Simulation summary

With RPBE//r²SCAN+rVV10, we obtain for the reaction S(g) → S(surface) on S/ZrN(100) with 1.2 S atoms nm⁻² adsorbed on the originally clean surface (periodic surface cell, 0.84 nm² in area) (remark: not checked against measurements) an average ΔE of reaction over the coverage range from zero to the present coverage of -4.30 eV.